Simulation summary

At the HSE06 hybrid DFT level, an Ir-for-Zr substitution (Ir_Zr) in monoclinic ZrO2 (No. 14) (charge 0, spin 1/2, about C1 symmetry, nucleus: O with 1 Ir at 1.94 Å and 2 Zr at 2.07 to 2.19 Å, 1.94 Å from the atom with the most spin) shows an isotropic ¹⁷O hyperfine coupling a of -9.16 MHz, an axial ¹⁷O hyperfine coupling b (A∥ = a + 2b) of -15.4 MHz, a quadrupole coupling eQVzz/h of ¹⁷O of -5.36 MHz, a field-gradient asymmetry η of 0.69, a net spin on the atom (in its Voronoi cell) of 0.087 electrons and a net s spin on the atom (in its PAW sphere) of 0.001 electrons.
According to PBEsol ΔSCF on r2SCAN+rVV10 geometries, a C atom (bonded to 3 H and Al; one of 2 alike) of intact adsorbed AlMe2Cl on a-Si3N4 carrying 4.3 F and 4.3 NH per square nanometre (adsorbate coverage of 0.86 per nm²) (remark: its lab check passed, but had no case like this; one small patch, and a learned potential made the glass; the surface is metastable, as it has a lower form) has a core-level C 1s binding energy (from the vacuum level of the adsorbate-free surface, calibrated to one measured line) of 287.80 eV.
According to r2SCAN on HSE06 geometries, the Zr–F complex (Zr_Al–F_O) in α-Al2O3 (charge +1, spin 1/2, about C1 symmetry, nucleus: Al with 6 O at 1.84 to 2.00 Å, 3.56 Å from the atom with the most spin) (remark: the isotropic part lacks core polarization) has an isotropic ²⁷Al hyperfine coupling a of 20.0 MHz and an axial ²⁷Al hyperfine coupling b (A∥ = a + 2b) of 1.20 MHz.
At the optB88-vdW on rev-vdW-DF2 geometries level, an ordered monolayer of the carboxylic acid C12H22O2 (R-COOH → RCOO* + ½ H2, R = undec-10-enyl) on bare Al(111) surface (areal density 4.84 nm⁻², 1-molecule supercell) (remark: not checked against measurements; noisy by about 0.05 eV) shows a work function of the uncoated surface of 4.26 eV.